[LDA] VNi2Ga (space group I4/mmm, No. 139), (100) slab, thickness t = 5.9 Å: E_vac − EF = 4.8 eV
[DD-r²SCANH] w-boron nitride, Cl on the N site (Cl_N), doped with 2.78% chlorine (remark: doubtful: the cell's symmetry or starting geometry may have kept it from a lower structure): theoretical widest band gap in the vicinity of the Fermi level = 4.930 eV, theoretical energy gap between occupied and unoccupied states = 1.108 eV, net spin magnetisation per cell = 2 μ_B, maximum local spin moment = 0.168 μ_B; vs experimental value: undoped BN (phase not stated): band gap 6.4 eV (300 K, indirect)